Relaxed structures from a DFT study of Al on Si's site next to F on C's site in SiC (P63mc)

They can include metastable forms and reference structures, such as a clean host or a free molecule. Learned potentials proposed many of the starting structures, and made any amorphous part.

A periodic cell (AlC79FSi79, charge +2), relaxed in HSE06:
160
Lattice="-6.1457 10.6446 0 7.6821 -2.6612 -10.0564 -12.2914 -5.3223 0" pbc="T T T"
Si 1.543 -2.666 -10.053
Si 3.079 -0.004 -10.053
Si 1.541 2.662 -10.052
Si -3.073 5.325 -10.055
Si -4.628 -2.666 -10.045
Si -1.522 -2.67 -10.039
Si -6.141 -0.004 -10.037
Si -3.083 0.003 -10.033
Si 0.025 -0.015 -10.028
Si -4.604 2.657 -10.036
Si -1.541 2.691 -10.034
C -6.153 -5.312 -8.179
C -3.065 -5.314 -8.179
C -7.687 -2.66 -8.173
C -4.608 -2.657 -8.17
C -1.536 -2.66 -8.165
C 1.532 -2.66 -8.173
C 4.596 -2.657 -8.18
C -9.218 -0.009 -8.179
C -6.151 -0.004 -8.155
C -3.058 -0.005 -8.161
C 0.003 0 -8.161
C 3.072 0 -8.171
C -7.671 2.663 -8.182
C -4.607 2.668 -8.155
C -1.536 2.66 -8.163
C 1.536 2.66 -8.17
C -6.144 5.323 -8.173
C -3.075 5.321 -8.172
C -0.004 5.312 -8.179
C -10.756 2.662 -8.141
Si -4.612 -6.167 -7.592
Si -9.183 1.754 -7.595
Si -7.675 4.438 -7.554
Si -0.041 7.076 -7.592
Si -6.151 -3.536 -7.547
Si -3.073 -3.541 -7.541
Si 0.001 -3.55 -7.541
Si -7.681 -0.892 -7.538
Si -4.609 -0.884 -7.536
Si -1.531 -0.889 -7.528
Si 1.54 -0.89 -7.535
Si 4.603 -0.884 -7.544
Si -6.138 1.772 -7.541
Si -3.074 1.773 -7.535
Si 0.002 1.775 -7.535
Si 3.072 1.773 -7.541
Si -4.61 4.437 -7.537
Si -1.545 4.434 -7.539
Si 1.535 4.43 -7.55
Si -3.086 7.093 -7.547
C -7.683 -6.209 -5.655
C -9.22 -3.548 -5.651
C -6.147 -3.537 -5.665
C -10.758 -0.889 -5.655
C -12.318 1.762 -5.669
C -9.203 1.766 -5.665
C -7.681 4.438 -5.658
C -10.758 4.46 -5.665
C -6.151 7.096 -5.651
C -3.084 7.092 -5.666
C -3.077 -3.55 -5.648
C -7.69 -0.882 -5.646
C -4.61 -0.883 -5.647
C -1.537 -0.888 -5.643
C 1.535 -0.888 -5.648
C -6.152 1.777 -5.647
C -3.074 1.774 -5.647
C -0.002 1.774 -5.647
C -4.612 4.436 -5.647
C -1.538 4.437 -5.648
Si -10.764 2.662 -5.534
Si -6.166 -5.3 -5.032
Si -7.685 -2.659 -5.033
Si -4.613 -2.655 -5.027
Si -1.536 -2.659 -5.03
Si -9.227 -0.016 -5.04
Si -6.148 0.001 -5.028
Si -3.072 0.002 -5.024
Si 0.001 -0.002 -5.025
Si 3.07 0 -5.028
Si -7.67 2.678 -5.047
Si -4.608 2.662 -5.033
Si -1.538 2.659 -5.029
Si 1.536 2.652 -5.03
Si -9.202 5.327 -5.047
Si -6.139 5.328 -5.033
Si -3.078 5.324 -5.028
Si 0.001 5.305 -5.039
Si -4.614 7.983 -5.031
Si -1.569 7.988 -5.032
C -13.89 2.604 -3.183
C -7.686 2.654 -3.151
C -9.232 5.322 -3.153
C -12.267 5.389 -3.182
C -9.212 -5.327 -3.142
C -10.755 -2.662 -3.142
C -7.684 -2.648 -3.147
C -4.602 -2.648 -3.142
C -12.298 0.006 -3.149
C -9.225 0.021 -3.148
C -6.153 0.004 -3.142
C -3.072 0.005 -3.14
C 0 0 -3.14
C -4.609 2.651 -3.147
C -1.54 2.66 -3.143
C -6.148 5.321 -3.143
C -3.082 5.304 -3.143
C -7.689 7.988 -3.144
C -4.626 7.98 -3.144
F -10.809 2.482 -3.015
Si -10.75 -4.444 -2.513
Si -7.674 -4.426 -2.523
Si -12.299 -1.797 -2.51
Si -9.215 -1.792 -2.51
Si -6.143 -1.771 -2.512
Si -3.075 -1.764 -2.512
Si -13.857 0.883 -2.511
Si -7.674 0.879 -2.494
Si -4.609 0.882 -2.512
Si -1.534 0.885 -2.512
Si -15.375 3.533 -2.524
Si -3.075 3.542 -2.512
Al -12.428 3.611 -2.453
Si -6.103 3.557 -2.505
Si -10.771 6.233 -2.506
Si -7.655 6.238 -2.506
Si -4.606 6.209 -2.515
Si -6.147 8.873 -2.513
Si -10.767 0.7 -2.438
Si -8.935 3.712 -2.389
C -10.751 -4.436 -0.618
C -12.29 -1.773 -0.624
C -9.213 -1.773 -0.624
C -6.144 -1.774 -0.623
C -13.83 0.886 -0.621
C -10.752 0.885 -0.617
C -7.682 0.887 -0.615
C -4.611 0.888 -0.624
C -1.534 0.887 -0.617
C -15.356 3.542 -0.627
C -6.143 3.546 -0.62
C -3.074 3.547 -0.624
C -9.206 3.553 -0.607
C -13.816 6.206 -0.628
C -10.754 6.21 -0.619
C -7.68 6.209 -0.622
C -4.61 6.206 -0.626
C -9.218 8.871 -0.623
C -6.143 8.871 -0.618
C -12.277 3.54 -0.535
Si -10.751 -2.661 -0.009
Si -7.674 -2.667 -0.002
Si -3.077 0.001 -0.009
Si 0.002 0 -0.008
Si -1.542 2.663 -0.008
Si -15.353 5.319 -0.017
Si -3.076 5.321 -0.001
Si -7.683 7.987 -0.008
Si -4.603 7.979 -0.012

A periodic cell (AlC79FSi79), relaxed in HSE06:
160
Lattice="-6.1457 10.6446 0 7.6821 -2.6612 -10.0564 -12.2914 -5.3223 0" pbc="T T T"
Si -4.608 -2.661 -10.044
Si -1.515 -2.675 -10.024
Si -6.133 -0.002 -10.048
Si -3.063 -0.006 -10.009
Si 0.023 -0.012 -10.022
Si -4.599 2.646 -10.046
Si -1.533 2.659 -10.038
C -6.16 -5.302 -8.202
C -3.062 -5.311 -8.197
C -7.692 -2.651 -8.178
C -4.611 -2.658 -8.162
C 1.532 -2.663 -8.174
C 4.59 -2.654 -8.201
C -9.224 0.005 -8.175
C -6.151 -0.001 -8.159
C 3.071 0.003 -8.174
C -10.766 2.67 -8.182
C -7.683 2.662 -8.175
C -4.609 2.663 -8.157
C -1.538 2.664 -8.154
C 1.533 2.663 -8.171
C -6.144 5.319 -8.17
C -3.072 5.317 -8.174
C -0.005 5.308 -8.199
C -1.528 -2.666 -8.147
C -3.066 -0.003 -8.132
C 0.009 -0.006 -8.146
Si -4.615 -6.164 -7.613
Si -6.155 -3.531 -7.552
Si 4.606 -0.882 -7.557
Si -9.218 1.776 -7.567
Si -3.085 7.092 -7.556
Si -0.04 7.08 -7.614
Si 0.002 -3.555 -7.532
Si -3.074 -3.548 -7.536
Si -7.688 -0.881 -7.539
Si -4.611 -0.885 -7.528
Si -1.532 -0.891 -7.52
Si 1.541 -0.892 -7.533
Si -6.146 1.773 -7.537
Si -3.073 1.775 -7.525
Si -0.001 1.774 -7.533
Si 3.07 1.778 -7.544
Si -7.683 4.436 -7.548
Si -4.609 4.433 -7.537
Si -1.538 4.437 -7.536
Si 1.531 4.438 -7.548
C -7.69 -6.203 -5.665
C -9.224 -3.541 -5.653
C -6.16 -3.52 -5.672
C -10.759 -0.877 -5.654
C -12.35 1.763 -5.748
C -7.689 4.431 -5.653
C -10.774 4.494 -5.747
C -3.099 7.092 -5.675
C -3.081 -3.563 -5.641
C -7.696 -0.868 -5.648
C -4.61 -0.885 -5.641
C -1.537 -0.894 -5.634
C 1.534 -0.889 -5.646
C -9.255 1.799 -5.64
C -6.158 1.775 -5.644
C -3.072 1.78 -5.637
C -0.002 1.777 -5.644
C -4.612 4.434 -5.647
C -1.529 4.45 -5.64
C -6.154 7.089 -5.646
Si -10.838 2.711 -5.381
Si -6.167 -5.283 -5.047
Si -10.757 -2.654 -5.028
Si -4.614 -2.662 -5.026
Si -1.545 -2.673 -5.022
Si -7.692 -2.646 -5.03
Si -12.28 0.026 -5.029
Si -9.233 0.008 -5.019
Si -6.147 0 -5.024
Si -3.07 0.002 -5.022
Si -0.001 -0.001 -5.024
Si 3.068 0.005 -5.029
Si -7.688 2.668 -5.017
Si -4.612 2.662 -5.024
Si -1.532 2.673 -5.023
Si -9.232 5.299 -5.03
Si -6.149 5.317 -5.027
Si -3.076 5.327 -5.027
Si -4.622 7.98 -5.029
Si -1.58 7.984 -5.049
F -11.276 2.956 -3.765
C -13.936 2.624 -3.19
C -12.306 5.428 -3.188
C -9.226 -5.317 -3.145
C -4.594 -2.667 -3.142
C -10.751 -2.646 -3.143
C -7.688 -2.642 -3.146
C -9.181 -0.006 -3.139
C -6.121 -0.016 -3.141
C -3.057 0.005 -3.14
C -0.004 -0.004 -3.142
C -12.223 0.101 -3.132
C -7.644 2.631 -3.134
C -4.597 2.655 -3.142
C -1.514 2.692 -3.14
C -9.266 5.209 -3.135
C -6.152 5.305 -3.142
C -3.072 5.315 -3.143
C -7.704 7.949 -3.14
C -4.644 7.978 -3.146
Si -10.757 -4.431 -2.519
Si -7.684 -4.411 -2.527
Si -9.209 -1.771 -2.512
Si -6.134 -1.787 -2.515
Si -3.072 -1.777 -2.518
Si -12.263 -1.721 -2.518
Si -13.83 0.909 -2.52
Si -7.642 0.863 -2.507
Si -4.596 0.883 -2.517
Si -1.524 0.903 -2.519
Si -15.397 3.538 -2.529
Si -6.128 3.537 -2.507
Al -12.447 3.636 -2.495
Si -3.068 3.552 -2.519
Si -10.767 6.193 -2.518
Si -7.71 6.156 -2.517
Si -4.615 6.205 -2.517
Si -6.167 8.856 -2.519
Si -10.611 0.932 -2.398
Si -9.178 3.4 -2.397
C -10.752 -4.433 -0.629
C -12.283 -1.763 -0.63
C -9.203 -1.775 -0.624
C -6.139 -1.782 -0.622
C -13.822 0.889 -0.622
C -7.673 0.881 -0.614
C -4.609 0.888 -0.63
C -1.535 0.894 -0.63
C -15.36 3.544 -0.629
C -12.263 3.529 -0.555
C -6.139 3.543 -0.617
C -3.075 3.554 -0.631
C -13.818 6.202 -0.626
C -10.749 6.198 -0.621
C -7.686 6.194 -0.63
C -4.612 6.21 -0.626
C -9.218 8.868 -0.629
C -6.149 8.868 -0.628
C -10.732 0.869 -0.545
C -9.19 3.538 -0.541
Si -10.744 -2.654 -0.019
Si -7.673 -2.671 -0.001
Si -6.139 -0.007 0
Si -3.077 0.002 -0.022
Si 0 0.002 -0.02
Si -4.604 2.661 -0.003
Si -1.539 2.673 -0.024
Si -15.359 5.319 -0.012
Si -6.146 5.318 -0.002
Si -3.073 5.329 -0.008
Si -10.751 7.972 -0.004
Si -7.685 7.97 -0.022
Si -4.608 7.984 -0.009

A periodic cell (AlC79FSi79, charge +2), relaxed in DD-r2SCAN (15.1% exact exchange):
160
Lattice="-6.1389 10.6329 0 7.6736 -2.6582 -10.0476 -12.2778 -5.3164 0" pbc="T T T"
Si -4.623 -2.663 -10.036
Si -1.521 -2.667 -10.03
Si 1.541 -2.663 -10.044
Si -6.134 -0.004 -10.028
Si -3.081 0.003 -10.025
Si 0.025 -0.015 -10.019
Si 3.076 -0.004 -10.043
Si -4.599 2.653 -10.027
Si -1.54 2.689 -10.024
Si 1.54 2.659 -10.042
Si -3.07 5.32 -10.046
C -6.147 -5.307 -8.172
C -3.062 -5.308 -8.171
C -7.678 -2.657 -8.166
C -4.603 -2.654 -8.163
C -1.534 -2.657 -8.158
C 1.53 -2.657 -8.165
C 4.591 -2.655 -8.173
C -9.207 -0.009 -8.172
C -3.055 -0.005 -8.154
C 0.003 0 -8.154
C 3.068 0 -8.163
C -7.662 2.66 -8.174
C -1.535 2.657 -8.156
C 1.534 2.657 -8.163
C -6.138 5.317 -8.166
C -3.071 5.315 -8.165
C -0.004 5.307 -8.171
C -6.144 -0.004 -8.148
C -10.744 2.659 -8.131
C -4.602 2.664 -8.148
Si -4.607 -6.158 -7.585
Si -9.172 1.752 -7.588
Si -0.043 7.068 -7.585
Si -6.144 -3.532 -7.539
Si -3.069 -3.537 -7.534
Si 0 -3.546 -7.534
Si -7.673 -0.891 -7.531
Si -4.604 -0.883 -7.529
Si -1.53 -0.888 -7.522
Si 1.538 -0.889 -7.528
Si 4.598 -0.883 -7.537
Si -6.132 1.77 -7.533
Si -3.071 1.771 -7.528
Si 0.002 1.773 -7.528
Si 3.069 1.771 -7.534
Si -7.667 4.433 -7.547
Si -4.605 4.432 -7.53
Si -1.544 4.429 -7.532
Si 1.533 4.425 -7.542
Si -3.083 7.085 -7.54
C -6.141 -3.534 -5.659
C -12.304 1.76 -5.664
C -9.193 1.765 -5.66
C -7.673 4.433 -5.652
C -10.746 4.455 -5.66
C -3.08 7.084 -5.66
C -7.674 -6.203 -5.649
C -9.21 -3.544 -5.645
C -3.074 -3.546 -5.643
C -10.746 -0.888 -5.649
C -7.682 -0.881 -5.641
C -4.606 -0.882 -5.641
C -1.535 -0.887 -5.638
C 1.533 -0.887 -5.643
C -6.146 1.775 -5.641
C -3.071 1.772 -5.642
C -0.002 1.772 -5.642
C -4.607 4.431 -5.642
C -1.536 4.432 -5.642
C -6.144 7.088 -5.646
Si -10.752 2.66 -5.541
Si -6.159 -5.295 -5.026
Si -7.677 -2.656 -5.027
Si -4.608 -2.653 -5.022
Si -1.535 -2.656 -5.025
Si -9.218 -0.015 -5.035
Si -6.142 0.001 -5.023
Si -3.069 0.001 -5.02
Si 0.001 -0.002 -5.021
Si 3.066 0 -5.023
Si 1.534 2.649 -5.025
Si -7.663 2.675 -5.042
Si -4.603 2.66 -5.028
Si -1.537 2.656 -5.024
Si -9.192 5.321 -5.042
Si -6.132 5.322 -5.028
Si -3.074 5.318 -5.023
Si 0.001 5.299 -5.034
Si -4.609 7.974 -5.026
Si -1.566 7.979 -5.025
C -13.873 2.601 -3.179
C -12.253 5.379 -3.178
C -9.202 -5.321 -3.14
C -10.743 -2.66 -3.139
C -7.676 -2.645 -3.144
C -4.597 -2.646 -3.139
C -12.284 0.005 -3.145
C -9.218 0.023 -3.145
C -6.147 0.005 -3.138
C -3.069 0.005 -3.137
C 0 0 -3.137
C -4.604 2.649 -3.144
C -7.678 2.652 -3.148
C -1.538 2.656 -3.14
C -9.221 5.316 -3.15
C -6.14 5.315 -3.14
C -3.078 5.298 -3.14
C -7.68 7.98 -3.141
C -4.62 7.971 -3.141
F -10.817 2.472 -3.005
Si -10.738 -4.439 -2.511
Si -7.665 -4.423 -2.52
Si -12.285 -1.795 -2.508
Si -9.205 -1.79 -2.508
Si -6.137 -1.769 -2.51
Si -3.072 -1.763 -2.509
Si -13.841 0.883 -2.509
Si -7.667 0.878 -2.491
Si -4.604 0.881 -2.509
Si -1.533 0.883 -2.509
Si -15.357 3.529 -2.522
Si -3.071 3.539 -2.51
Al -12.407 3.601 -2.454
Si -6.095 3.553 -2.502
Si -10.76 6.225 -2.503
Si -7.645 6.233 -2.503
Si -4.6 6.203 -2.512
Si -6.139 8.864 -2.51
Si -10.758 0.703 -2.437
Si -8.92 3.712 -2.385
C -10.739 -4.432 -0.617
C -12.276 -1.772 -0.623
C -9.203 -1.771 -0.623
C -6.137 -1.772 -0.622
C -13.814 0.885 -0.62
C -10.74 0.884 -0.617
C -7.673 0.886 -0.614
C -4.606 0.887 -0.623
C -1.532 0.886 -0.616
C -15.339 3.538 -0.626
C -9.195 3.549 -0.608
C -6.135 3.543 -0.619
C -3.071 3.543 -0.623
C -13.801 6.199 -0.627
C -10.742 6.204 -0.618
C -7.672 6.203 -0.621
C -4.605 6.199 -0.625
C -9.208 8.861 -0.622
C -6.136 8.862 -0.617
C -12.263 3.536 -0.537
Si -10.739 -2.658 -0.008
Si -7.666 -2.664 -0.002
Si -3.074 0.001 -0.009
Si 0.002 0.001 -0.008
Si -1.54 2.66 -0.008
Si -15.336 5.313 -0.016
Si -3.073 5.315 0
Si -7.674 7.978 -0.007
Si -4.598 7.97 -0.012

A periodic cell (AlC79FSi79), relaxed in DD-r2SCAN (15.1% exact exchange):
160
Lattice="-6.1389 10.6329 0 7.6736 -2.6582 -10.0476 -12.2778 -5.3164 0" pbc="T T T"
Si -4.604 -2.658 -10.034
Si -1.514 -2.672 -10.014
Si -6.127 -0.002 -10.039
Si -3.061 -0.005 -10.002
Si 0.022 -0.012 -10.013
Si -4.594 2.643 -10.037
Si -1.532 2.656 -10.029
C -6.153 -5.297 -8.194
C -3.06 -5.306 -8.189
C -4.607 -2.655 -8.155
C 1.53 -2.66 -8.166
C 4.585 -2.652 -8.193
C -7.684 -2.648 -8.17
C -9.215 0.005 -8.167
C -6.145 -0.001 -8.152
C 3.067 0.003 -8.166
C -10.755 2.667 -8.176
C -7.676 2.658 -8.167
C -4.605 2.66 -8.15
C 1.53 2.66 -8.164
C -6.138 5.313 -8.162
C -3.07 5.311 -8.167
C -0.006 5.303 -8.191
C -1.527 -2.663 -8.14
C -3.064 -0.003 -8.126
C 0.008 -0.006 -8.139
C -1.537 2.661 -8.147
Si -4.611 -6.158 -7.604
Si -9.209 1.775 -7.559
Si -0.04 7.073 -7.606
Si 0.001 -3.551 -7.525
Si -6.149 -3.527 -7.545
Si -3.072 -3.544 -7.529
Si -7.68 -0.88 -7.532
Si -4.606 -0.884 -7.521
Si -1.531 -0.89 -7.513
Si 1.539 -0.89 -7.526
Si 4.6 -0.881 -7.549
Si -6.141 1.771 -7.53
Si -3.071 1.773 -7.518
Si -0.001 1.772 -7.526
Si 3.066 1.776 -7.537
Si -7.675 4.431 -7.541
Si -4.605 4.428 -7.53
Si -1.537 4.432 -7.53
Si 1.529 4.433 -7.541
Si -3.082 7.084 -7.548
C -7.682 -6.196 -5.66
C -6.154 -3.516 -5.667
C -12.336 1.762 -5.741
C -10.763 4.488 -5.74
C -3.096 7.084 -5.669
C -3.079 -3.558 -5.636
C -9.215 -3.537 -5.647
C -10.748 -0.876 -5.648
C -7.688 -0.866 -5.643
C -4.606 -0.884 -5.636
C -1.536 -0.893 -5.63
C 1.532 -0.888 -5.64
C -9.248 1.798 -5.631
C -6.152 1.773 -5.639
C -3.069 1.778 -5.632
C -0.002 1.775 -5.638
C -7.682 4.426 -5.648
C -4.608 4.429 -5.642
C -1.528 4.445 -5.635
C -6.148 7.081 -5.641
Si -10.829 2.709 -5.367
Si -6.162 -5.276 -5.041
Si -10.746 -2.651 -5.023
Si -4.61 -2.658 -5.021
Si -1.544 -2.67 -5.017
Si -7.684 -2.642 -5.025
Si -12.267 0.026 -5.024
Si -9.223 0.008 -5.014
Si -6.14 0 -5.019
Si -3.068 0.002 -5.017
Si -0.002 -0.001 -5.019
Si 3.064 0.005 -5.024
Si -7.681 2.666 -5.011
Si -4.607 2.659 -5.019
Si -1.531 2.67 -5.018
Si -9.222 5.293 -5.025
Si -6.143 5.311 -5.021
Si -3.074 5.321 -5.022
Si -4.618 7.971 -5.025
Si -1.58 7.975 -5.043
F -11.277 2.96 -3.762
C -13.922 2.622 -3.186
C -12.294 5.422 -3.185
C -9.216 -5.311 -3.142
C -4.59 -2.664 -3.139
C -10.74 -2.643 -3.14
C -7.679 -2.639 -3.143
C -9.17 -0.008 -3.135
C -6.114 -0.016 -3.138
C -3.055 0.005 -3.137
C -0.004 -0.003 -3.139
C -12.211 0.101 -3.13
C -7.634 2.627 -3.131
C -4.592 2.652 -3.138
C -1.514 2.688 -3.138
C -9.256 5.205 -3.132
C -6.146 5.3 -3.139
C -3.07 5.31 -3.14
C -7.696 7.941 -3.137
C -4.639 7.97 -3.143
Si -10.746 -4.426 -2.517
Si -7.676 -4.406 -2.524
Si -9.198 -1.77 -2.509
Si -6.128 -1.785 -2.512
Si -3.07 -1.776 -2.515
Si -12.251 -1.72 -2.514
Si -13.815 0.909 -2.517
Si -7.633 0.862 -2.504
Si -4.591 0.883 -2.513
Si -1.524 0.901 -2.516
Si -15.381 3.534 -2.526
Si -6.121 3.534 -2.504
Si -3.064 3.549 -2.516
Al -12.434 3.632 -2.496
Si -7.701 6.15 -2.514
Si -10.757 6.185 -2.516
Si -4.611 6.199 -2.514
Si -6.16 8.847 -2.516
Si -10.598 0.928 -2.396
Si -9.165 3.397 -2.395
C -10.741 -4.428 -0.628
C -12.27 -1.761 -0.628
C -9.194 -1.773 -0.622
C -6.132 -1.78 -0.621
C -13.807 0.888 -0.621
C -7.665 0.88 -0.612
C -4.605 0.887 -0.628
C -1.534 0.893 -0.63
C -15.344 3.541 -0.627
C -12.251 3.526 -0.558
C -6.132 3.539 -0.616
C -3.072 3.55 -0.63
C -13.804 6.195 -0.625
C -10.738 6.191 -0.62
C -7.678 6.187 -0.628
C -4.608 6.203 -0.624
C -9.208 8.858 -0.628
C -6.143 8.858 -0.628
C -10.721 0.867 -0.544
C -9.18 3.534 -0.541
Si -10.733 -2.651 -0.017
Si -7.665 -2.668 0
Si -6.133 -0.007 0.001
Si -3.074 0.002 -0.021
Si -0.001 0.002 -0.019
Si -4.599 2.658 -0.002
Si -1.538 2.67 -0.023
Si -15.343 5.314 -0.012
Si -6.14 5.312 -0.001
Si -3.07 5.323 -0.007
Si -10.739 7.964 -0.004
Si -7.677 7.962 -0.021
Si -4.604 7.976 -0.008

A periodic cell (AlC79FSi79, charge +2), relaxed in r2SCAN:
160
Lattice="-6.1558 10.6621 0 7.6947 -2.6655 -10.0771 -12.3115 -5.3311 0" pbc="T T T"
Si -4.636 -2.671 -10.065
Si -1.525 -2.675 -10.059
Si 1.545 -2.671 -10.073
Si -6.15 -0.003 -10.058
Si -3.09 0.004 -10.055
Si 3.085 -0.004 -10.072
Si -4.612 2.66 -10.056
Si -1.544 2.697 -10.054
Si 1.544 2.667 -10.071
Si -3.078 5.334 -10.075
Si 0.026 -0.015 -10.048
C -6.163 -5.321 -8.195
C -3.071 -5.323 -8.195
C -7.699 -2.664 -8.19
C -4.615 -2.662 -8.187
C -1.539 -2.665 -8.182
C 1.534 -2.664 -8.19
C 4.604 -2.662 -8.197
C -9.233 -0.008 -8.196
C -6.161 -0.004 -8.172
C -3.063 -0.005 -8.179
C 0.003 0 -8.178
C 3.077 0 -8.187
C -10.774 2.666 -8.16
C -7.684 2.668 -8.198
C -4.615 2.672 -8.172
C -1.539 2.665 -8.18
C 1.538 2.665 -8.187
C -6.154 5.331 -8.19
C -3.08 5.33 -8.189
C -0.004 5.322 -8.195
Si -4.62 -6.178 -7.607
Si 0.001 -3.556 -7.556
Si -6.161 -3.542 -7.561
Si -3.078 -3.547 -7.556
Si -7.694 -0.894 -7.554
Si -4.616 -0.885 -7.551
Si 1.543 -0.891 -7.551
Si 4.611 -0.886 -7.559
Si -9.199 1.758 -7.61
Si -6.149 1.775 -7.556
Si -3.079 1.776 -7.55
Si 0.002 1.778 -7.551
Si 3.078 1.776 -7.556
Si -7.688 4.445 -7.569
Si -4.617 4.444 -7.552
Si -1.548 4.442 -7.555
Si 1.538 4.437 -7.565
Si -3.091 7.104 -7.562
Si -0.041 7.088 -7.607
Si -1.534 -0.89 -7.544
C -7.696 -6.22 -5.665
C -9.235 -3.554 -5.662
C -3.082 -3.556 -5.66
C -6.158 -3.543 -5.676
C -10.776 -0.891 -5.666
C -7.703 -0.883 -5.657
C -4.618 -0.884 -5.658
C -1.54 -0.889 -5.655
C 1.538 -0.889 -5.66
C -12.337 1.765 -5.681
C -9.219 1.77 -5.676
C -6.163 1.78 -5.658
C -3.08 1.777 -5.659
C -0.003 1.776 -5.659
C -7.694 4.445 -5.669
C -4.619 4.443 -5.659
C -1.54 4.444 -5.659
C -10.775 4.467 -5.676
C -6.161 7.108 -5.663
C -3.089 7.103 -5.677
Si -10.781 2.667 -5.544
Si -7.684 2.683 -5.057
Si -9.217 5.335 -5.057
Si -6.176 -5.309 -5.04
Si -7.698 -2.664 -5.042
Si -4.621 -2.66 -5.037
Si -1.539 -2.663 -5.04
Si -9.243 -0.016 -5.049
Si -6.159 0.001 -5.037
Si -3.078 0.001 -5.034
Si 0 -0.002 -5.036
Si 3.075 0 -5.038
Si -4.616 2.667 -5.043
Si -1.541 2.663 -5.039
Si 1.538 2.656 -5.04
Si -6.149 5.337 -5.043
Si -3.083 5.332 -5.038
Si 0.001 5.314 -5.049
Si -4.622 7.996 -5.04
Si -1.571 8.001 -5.04
C -7.697 -2.653 -3.153
C -12.318 0.004 -3.155
C -9.242 0.022 -3.155
C -13.911 2.609 -3.188
C -7.699 2.659 -3.157
C -4.617 2.656 -3.153
C -9.246 5.331 -3.159
C -12.287 5.394 -3.187
C -7.702 8.002 -3.151
C -4.632 7.993 -3.151
C -9.227 -5.336 -3.149
C -10.773 -2.667 -3.149
C -4.61 -2.653 -3.148
C -6.164 0.005 -3.148
C -3.078 0.005 -3.147
C 0 -0.001 -3.147
C -1.543 2.664 -3.15
C -6.157 5.33 -3.15
C -3.087 5.313 -3.149
F -10.85 2.487 -3.021
Si -10.768 -4.452 -2.519
Si -7.686 -4.435 -2.527
Si -12.319 -1.801 -2.515
Si -9.231 -1.796 -2.515
Si -6.154 -1.774 -2.517
Si -3.081 -1.768 -2.517
Si -13.879 0.886 -2.516
Si -7.688 0.881 -2.498
Si -4.617 0.884 -2.516
Si -1.537 0.886 -2.517
Si -15.399 3.538 -2.529
Si -3.08 3.549 -2.517
Al -12.441 3.611 -2.461
Si -6.113 3.564 -2.509
Si -10.789 6.242 -2.511
Si -7.666 6.249 -2.51
Si -4.612 6.22 -2.519
Si -6.156 8.888 -2.518
Si -10.787 0.698 -2.442
Si -8.946 3.722 -2.393
C -10.769 -4.444 -0.62
C -12.31 -1.777 -0.625
C -9.228 -1.776 -0.625
C -6.154 -1.776 -0.624
C -13.852 0.887 -0.622
C -10.77 0.886 -0.619
C -7.694 0.888 -0.616
C -4.618 0.889 -0.625
C -1.537 0.888 -0.619
C -15.381 3.548 -0.628
C -9.22 3.56 -0.61
C -6.152 3.552 -0.621
C -3.079 3.553 -0.625
C -13.839 6.216 -0.629
C -10.772 6.221 -0.62
C -7.692 6.22 -0.623
C -4.618 6.217 -0.627
C -9.233 8.886 -0.624
C -6.153 8.886 -0.62
C -12.297 3.546 -0.539
Si -10.769 -2.666 -0.008
Si -7.686 -2.671 -0.001
Si -3.082 0.001 -0.008
Si 0.002 0.001 -0.009
Si -1.544 2.667 -0.007
Si -15.378 5.327 -0.016
Si -3.081 5.33 0.001
Si -7.695 8.001 -0.007
Si -4.61 7.992 -0.011
